Computed values

HoCoIn5 (space group P4/mmm, tetragonal) by r²SCAN -> electrons per atom (filled shells, In 5p) 2.0, band centre from the Fermi level (filled shells, In 5p) -3.47 eV
CsHg2AuBr8 (space group P-1, triclinic) by r2SCAN+rVV10 -> electrons per atom (filled shells, Br 4p) 5.4, band centre from the valence band top (filled shells, Br 4p) -1.52 eV
La6Ga2Si (space group Immm, orthorhombic) by r²SCAN -> electrons per atom (filled shells, Ga 4p) 2.1, band centre from the Fermi level (filled shells, Ga 4p) -1.21 eV, electrons per atom (filled shells, Si 3p) 2.9, band centre from the Fermi level (filled shells, Si 3p) -1.83 eV
Y3Pt8Ag (space group R3m, rhombohedral) by r²SCAN -> electrons per atom (filled shells, Y 4d) 2.0, band centre from the Fermi level (filled shells, Y 4d) -3.17 eV, electrons per atom (filled shells, Pt 5d) 9.0, band centre from the Fermi level (filled shells, Pt 5d) -3.49 eV, electrons per atom (filled shells, Ag 4d) 9.8, band centre from the Fermi level (filled shells, Ag 4d) -4.49 eV